DFT results

Q: What does HSE06 give for Mg on Zn's site next to Zn on Ga's site in InGaZnO4 (P2/m) (Ga and Zn ordered in rows, charge 0, spin 1/2, about C1 symmetry, nucleus: O with 1 Mg at 2.00 Å and 3 In at 2.17 to 2.18 Å, 2.85 Å from the atom with the most spin)?
A: The ¹⁷O HFC principal value Aii (lowest in magnitude) is 2.19 MHz, the ¹⁷O HFC principal value Aii (second largest in magnitude) is 2.36 MHz, the ¹⁷O principal hyperfine coupling constant (largest in magnitude) is -13.1 MHz and the core-polarization contribution to the ¹⁷O isotropic hyperfine coupling constant is 4.15 MHz.